Simulation summary

Compound; Symmetry; System; Method; Remark; Result
Mg/Nb co-substituted Pca2₁ Hf0.5Zr0.5O2 (Mg on 6.25% of cation sites, Nb on 12.5% of cation sites); -; 0 GPa, Hf13Zr13Nb4Mg2O64 quasirandom supercell, single configuration; HSE06 on r²SCAN+rVV10 geometries; not checked against measurements; calculated band gap (counting any defect levels) 4.39 eV
gaseous Cu(dmae)2⁻; -; singlet, rearranged, anion of: bis(2-dimethylaminoethoxo)copper; ωB97X-D3(BJ); -; Hirshfeld charge on Cu 0.26 e
α-cristobalite SiO2(101) with 4.9 single silanols per nm²; -; "band of the Hf-O stretch of OH bonded to Hf (mixed with the bend of OH bonded to Hf; the 3rd highest in wavenumber of 3 such; 2 modes per cell) at the reacting site before the step Hf-O-H* + SiCl4 → Hf-O-SiCl3* + HCl (earlier: HfCl4 binds at O-H and loses Cl as HCl, then H2O replaces the grafted group's Cl with OH, releasing HCl (three times)), 1.6 nm² cell"; GGA-PBEsol; -; mean bond distance of the stretching bonds 2.028 Å
SiO2/Si(001); -; Si dangling bond (backed by three Si, a centre of the Pb family) near the interface, 0.9 Å into the Si from interface 1, total charge 0, reaction: Si• + H2 → Si-H + H; LC-ωPBE; "one path at one site in one model; the released atom ends up bonded, not free; the products have a lower arrangement; the same calculation in HSE06 missed its lab check"; E_FS − E(DB⁰) − E(H2, gas) 0.19 eV
surface step CH2C(C)CH* → CH2CC* + CH* on aluminum/copper-terminated θ-CuAl2(101); -; -; harmonic transition-state theory on r²SCAN+rVV10//rev-vdW-DF2; the same calculation in rev-vdW-DF2 missed its lab check on barriers; "log₁₀ of the forward rate constant k_f (s⁻¹) at 200 °C -1.3; log₁₀ of the forward rate constant k_f (s⁻¹) at 300 °C 1.3; log₁₀ of the forward rate constant k_f (s⁻¹) at 400 °C 3.1; log10(k_rev/s⁻¹) at 300 °C, per site at unit coverages 6.6"
wurtzite AlN; P63mc; Hf on Al's site next to Y on Al's site, charge -1, spin 1, about Cs symmetry, nucleus: Al with 4 N at 1.82 to 1.90 Å, 5.47 Å from the atom with the most spin, mean of 2 alike; PBEsol on HSE06 geometries; -; Voronoi spin population of the atom 0.009 electrons
Si vacancy with 2 added H atoms near the Si4O5N2/Si(001) interface; -; 3.4 Å from interface 1 on the Si side; HSE; "one site in one model; this method missed its lab check"; Fermi-contact term A_iso for Si-29, atom of highest spin density, q = +1 -122.9 MHz
SiH3N(CH3)2 adsorbate on tetragonal MoSi2(112) (Si termination) precovered with C6H6 at 1.8 nm⁻²; -; supercell area of 1.65 nm²; RPBE//rev-vdW-DF2; "the same calculation in rev-vdW-DF2 missed its lab check on clean surfaces; an adsorbed state may be short-lived"; surface binding energy of the adsorbate, E_b (negative if bound) 0.61 eV
clean Ag(111); -; ordered monolayer of the thiol C7H8S (R-SH → RS* + ½ H2, R = benzyl), coverage 3.47 molecules nm⁻², 1 per surface cell; rev-vdW-DF2; "this kind of calculation missed its lab check; without the metal adatoms that real thiolates bind"; SAM thickness (uncoated surface's top atom to molecules' top atom, H atoms excluded) 5.9 Å
Mo; Im-3m; ordered alloy with Fe on 1 of 16 Mo sites, neutral Mo15Fe cell of symmetry Pm-3m, in tension along [100], other stresses relaxed; r²SCAN; -; "net magnetic moment M per 16-atom cell at tensile strain ε = 11.2% 3.11 Bohr magnetons; net magnetic moment M per 16-atom cell at tensile strain ε = 12.5% 3.21 Bohr magnetons; net magnetic moment M per 16-atom cell at tensile strain ε = 13.8% 3.27 Bohr magnetons; net magnetic moment M per 16-atom cell at tensile strain ε = 15% 3.32 Bohr magnetons"
an O vacancy with added 2 F near the interface of amorphous La2O3 on amorphous HfO2; -; 0.5 Å into the amorphous HfO2 from interface 1; HSE; "one site in one model; a lower structure may be missing; includes a wider rearrangement of the stack; not checked against measurements"; binding energy of 2 F atoms relative to separate interstitials 5.8 Å into amorphous HfO2 (positive if bound), Fermi level in the middle of the amorphous La2O3 band gap 3.64 eV
gas-phase protolysis Sc(Me-amd)Cp2 + HCl → Sc(Me-amd)CpCl + CpH; -; Me-amd: N,N'-dimethylacetamidinate; transition-state theory with Eckart tunneling on ωB97M-V//ωB97X-D3(BJ); "this method missed its lab check on rates; a lower saddle may exist"; "base-10 logarithm of the limiting high-pressure rate constant k_∞ in cm³ molecule⁻¹ s⁻¹ at 100 °C -19.9; base-10 logarithm of the limiting high-pressure rate constant k_∞ in cm³ molecule⁻¹ s⁻¹ at 200 °C -18.7; base-10 logarithm of the limiting high-pressure rate constant k_∞ in cm³ molecule⁻¹ s⁻¹ at 300 °C -17.8; base-10 logarithm of the limiting high-pressure rate constant k_∞ in cm³ molecule⁻¹ s⁻¹ at 400 °C -17.2"
solid CuCl2; C2/m; etch reaction CuCl2(s) + dmpe(g) → CuCl2(dmpe)(g) (dmpe = 1,2-bis(dimethylphosphino)ethane); r²SCAN+rVV10; -; overall reaction energy per atom removed -0.35 eV
interstitial O near the interface of amorphous HfO2 on amorphous In2O3; -; 3.0 Å into the amorphous HfO2 from interface 2, bonded to 3 Hf + 1 O at charge 0, bonded to 3 Hf at charge -2, Fermi level at the VBM of amorphous In2O3, against O2 molecules; r²SCAN; "one site in one model; not checked against measurements"; "formation energy (q = 0) 0.53 eV; formation energy (q = -1) 1.77 eV; formation energy (q = -2) 2.67 eV"
alpha-Al2O3; No. 167; Mo in an interstitial position, charge +1, spin 1/2, about Ci symmetry, nucleus: O with 4 Al at 1.87 to 2.11 Å and 1 Mo at 2.14 Å, 2.14 Å from the atom with the most spin, mean of 2 alike; r²SCAN on HSE06 geometries; in a test radical the isotropic part was over 25% off the all-electron value; "isotropic part of the ¹⁷O hyperfine tensor -2.02 MHz; ¹⁷O anisotropic hfi parameter (A∥ − a)/2 -2.56 MHz"
amorphous ternary oxide containing indium and gallium in a mole ratio of 2 to 1; -; O atom (neighbours Ga at 1.83 Å (which has 4 O), Ga at 1.88 Å (4 O), In at 2.45 Å (7 O), In at 2.62 Å (6 O)), quenched structure 1, no defects, broadening of 1 eV, energy axis shifted so the ZnO peak matches experiment; r²SCAN with half a core hole; "such values missed their lab check; a learned potential made the glass"; "photon energy at which the O K-edge absorption cross section first reaches 0.25 Mb 532.30 eV; O K-edge XAS centroid (528–548 eV) 538.92 eV; X-ray absorption peak energy E_p (O K edge, 1st of 3 peaks) 534.3 eV; O K-edge absorption peak energy (2nd of 3 peaks) 537.3 eV; O K-edge XANES peak position (peak 3 of 3) 542.6 eV"
Si on C's site near the interface of SiO2 on the polar faces of 4H-SiC (model 3); -; 0.7 Å into the 4H-SiC from interface 1, the Si face, (0001), of 4H-SiC against SiO2, at a site bonded to 4 Si; r²SCAN; "one site in one model; one charge is only metastable; the same calculation in HSE06 missed its lab check"; trap energy E_T − E_V for the +2/0 transition, with E_V of 4H-SiC -0.35 eV
an extra Rh atom in amorphous TeO2; -; charge +2, Fermi level at mid-gap, mean over cells' lowest sites; r²SCAN+rVV10 on r²SCAN geometries; "not checked against measurements; a learned potential made the glass"; "E_sol (ref. bulk Rh) 1.40 eV; E_sol vs. isolated Rh atom -4.38 eV"
amorphous ternary oxide containing indium and gallium in a mole ratio of 3 to 1; -; "Ga atom (bonded to 4 O; to 5 O without the defect; 2.10 Å from the defect) at an O vacancy (charge +2; the missing O was bonded to 2 In and 2 Ga; nearest metals Ga at 2.0 Å, Ga at 2.1 Å, In at 2.6 Å, In at 2.7 Å and In at 3.6 Å)"; r²SCAN; "such values missed their lab check; a learned potential made the glass"; "C_Q (e²qQ/h) of ⁷¹Ga -14.8 MHz; η (EFG) 0.45"
amorphous TiSi2O6; -; one Ar atom, at one cell's lowest site, centred 2.72 Å from the nearest atom of the undisturbed glass, closest contact Ar to O 2.95 Å; r²SCAN+rVV10; "not checked against measurements; a learned potential made the glass; bonds of the glass change; counted from a lower form of the glass"; "energy of solution from the gas phase (negative if energetically favourable) -0.04 eV; solution-energy zero-point correction ΔE_ZPE 0.02 eV"
gas-phase abstraction Ir(acac)(CO)2 + O → Ir(CH3C(O)CHC(CH2)O)(CO)2 + OH; -; acac: acetylacetonate; r²SCAN-D4//ωB97X-D3(BJ); the same calculation in ωB97M-V missed its lab check on activation energies; enthalpy of the transition state at 298 K relative to the separated reactants for step 2 of 2 on the triplet pathway -23.5 kJ mol⁻¹
Ca/Zr co-substituted GaN in the layered hexagonal phase, kept flat, with cation-site fractions of 16.7% and 16.7%, respectively; -; wz (0001) in-plane lattice, ε_∥ = -2%, 1 SQS, Ga32Ca8Zr8N48; LDA; not checked against measurements; total energy relative to the wurtzite-structure film 399.4 meV per formula unit
isolated Ir adatom on Pd(100); -; -; RPBE; "the same calculation in r2SCAN+rVV10 missed its lab check on metal adatoms; the slab's magnetism may be an artefact"; adatom adsorption energy, E_ads = E(slab+atom) − E(slab) − E(atom) -4.522 eV
amorphous Ga-Zn oxide (Ga:Zn = 1:2); -; "Ga atom (neighbours O at 1.82, 1.88 and 1.88 Å; nearest metal Zn at 2.74 Å; 1.73 Å from the defect) with the most spin in its sphere at an O vacancy holding one H (charge 0; as H on metal; the missing O was bonded to 1 Ga and 2 Zn; nearest metals Zn at 1.2 Å, Ga at 1.7 Å, Zn at 2.5 Å, Zn at 3.3 Å and Ga at 3.4 Å)"; LAK on r²SCAN geometries; "not checked against measurements; a learned potential made the glass; it may ionize in a larger cell; the isotropic part lacks core polarization; this form is never the stable one in HSE06"; "isotropic average Tr(A)/3 of the ⁶⁹Ga hyperfine tensor 1960 MHz; smallest-magnitude principal value of the ⁶⁹Ga hyperfine tensor 1894 MHz; principal value of A(⁶⁹Ga) with the second-largest magnitude 1897 MHz; largest-magnitude principal value of the ⁶⁹Ga hyperfine tensor 2089 MHz"
Zn-doped 3C-SiC (F-43m) with 3.12% of the C sites substituted (1.5×10²¹ cm⁻³); -; r2SCAN cell size and shape kept as before doping, periodically spaced neutral dopants, local point group -43m; r²SCAN; not checked against measurements; "mean NN distance d_NN of Zn 2.157 Å; displacement of the Zn atom from its ideal lattice site 0.00 Å; magnetic moment per dopant atom 2.05 Bohr magnetons; average bond length of the replaced host atom before doping 1.887 Å"
low-density amorphous structure of InGaZnO4 at 5.24 grams per cubic centimetre; -; "O atom (bonded to 1 In, 1 Ga and 1 Zn; 2.62 Å from the defect) at an O vacancy with one H 2.8 Å away (charge -1; as H on metal; the missing O was bonded to 2 Ga and 2 Zn; the metals nearest to the vacant site are Ga at 1.5 Å, Ga at 1.6 Å, Zn at 2.5 Å, Zn at 2.8 Å and Ga at 3.6 Å)"; HSE06 on r²SCAN geometries; "such values missed their lab check; a learned potential made the glass; metals trap two of the electrons, and in HSE06 such forms are almost never as stable as charge +1"; C_Q(¹⁷O) 5.44 MHz
free-standing Hf0.5Zr0.5O2 slab (parent phase: tetragonal P42/nmc, orientation: (100), cation layers: 8); -; indexing cell 3.6 × 3.6 × 5.2 Å, Hf–Zr alternating-plane order, faces terminated with 1 × (2 N in place of 3 O) each per 37 Å² cell; r²SCAN+rVV10; "not checked against measurements; it may have no barrier to the lower form; only metastable"; "mean cation–O bond length for 2-coordinate O on the higher-vacuum-level side 2.03 Å; average Bader charge of 2-fold cation-coordinated oxygen at the higher-vacuum-level surface -1.34 e; mean cation–O bond length for 3-coordinate O on the higher-vacuum-level side 2.12 Å; average Bader charge of 3-fold cation-coordinated oxygen at the higher-vacuum-level surface -1.33 e"
clean β-Ga2O3(010); -; ordered monolayer of the carboxylic acid C19H38O2 (R-COOH → RCOO* + H*, R = octadecyl, H* on a surface anion), coverage 2.91 molecules nm⁻², 2 per surface cell; BEEF-vdW on rev-vdW-DF2 geometries; "not checked against measurements; the uncoated surface has a lower, rebuilt form"; average reaction energy per adsorbate (uncoated surface and gas as reference, negative = favourable) -3.42 eV
the reaction Pt(acac)2(g) + 8 O2(g) → Pt(s) + 10 CO2(g) + 7 H2(g); -; acac: acetylacetonate; optB88-vdW//rev-vdW-DF2; this method missed its lab check, putting depositions too far uphill; "ΔE_elec of reaction -31.35 eV; reaction free energy ΔG(T = 200 °C, p_i = 1 bar for each gas) -37.06 eV; reaction free energy ΔG(T = 300 °C, p_i = 1 bar for each gas) -38.00 eV; reaction free energy ΔG(T = 400 °C, p_i = 1 bar for each gas) -38.96 eV"
TaN; No. 189; ε structure, shear loading along [0001] on (01-10), remaining stress components relaxed to zero; GGA-PBEsol; "the same calculation in r2SCAN missed its lab check; in r2SCAN an instability sets in before the peak"; ideal shear strength (first maximum of the true stress) 31.6 GPa
Zn0.67Mg0.33O:Se (wurtzite, 4.17% of anion sites substituted); -; unstressed single-domain crystal, disorder represented by a single Zn32Mg16O46Se2 quasirandom cell; r²SCAN+rVV10; -; "frozen-ion piezoelectric constant e33 -0.47 C/m²; e33^int 1.96 C/m²; elastic stiffness coefficient C33, clamped-ion contribution 283 GPa"
(001) face of bare monoclinic HfO2; -; ordered monolayer of the thiol C7H8S (R-SH → RS* + H*, R = benzyl, H* on a surface anion), coverage 2.53 molecules nm⁻², 2 per surface cell; rev-vdW-DF2; "this kind of calculation missed its lab check; such changes were mostly too negative; the surface may rebuild to a lower form; includes a rearrangement of the surface"; work function shift relative to the uncoated surface, from the vacuum potential step in the absence of band bending -0.61 eV